Calculated properties

Crystal, Space group, Case, Method, Result
Ge2STe, Pm, "+2% biaxial strain in the (001) plane, other dimensions held", GGA-PBEsol, mean distance to the nearest neighbour 2.567 Å; shortest distance from Ge to its first shell of neighbours 2.427 Å; longest distance from Ge to its first shell of neighbours 2.553 Å
ordered Ta0.4Nb0.6C, No. 12, keeping the Ta2Nb3N5 lattice, r²SCAN, mean distance to the nearest neighbour 2.182 Å; mean distance from the C site to its 6 nearest neighbours 2.209 Å
Co5Ni, P2/m, "+1.5% biaxial strain in the (001) plane, other dimensions held", GGA-PBEsol, mean distance to the nearest neighbour 2.449 Å; shortest distance from Co to its first shell of neighbours 2.443 Å; longest distance from Co to its first shell of neighbours 2.494 Å
rock-salt lanthanum phosphide, No. 225, under +2.4% shear between [110] and [001], GGA-PBEsol, mean distance to the nearest neighbour 2.988 Å; shortest distance from P to its first shell of neighbours 2.988 Å; longest distance from P to its first shell of neighbours 2.989 Å
Ti4Co3Ni5Sn4, No. 215, keeping the V4Co3Ni5Sn4 lattice, GGA-PBE, mean distance to the nearest neighbour 2.593 Å; mean distance from the Ti site to its 14 nearest neighbours 2.781 Å
Sc4HgPb, P-6m2, on the lattice of Sc4ZnPb, GGA-PBEsol, mean distance to the nearest neighbour 2.912 Å; mean distance from the Hg site to its 11 nearest neighbours 3.093 Å
InSc2N3, P3m1, on the lattice of InGa2N3, GGA-PBEsol, mean distance to the nearest neighbour 2.008 Å; mean distance from the Sc site to its 4 nearest neighbours 2.004 Å
ordered Sn0.125Si0.875, No. 11, "+1.6% strain along [001], no Poisson relaxation", DFT-LDA, mean distance to the nearest neighbour 2.381 Å; shortest distance from Sn to its first shell of neighbours 2.500 Å; longest distance from Sn to its first shell of neighbours 2.693 Å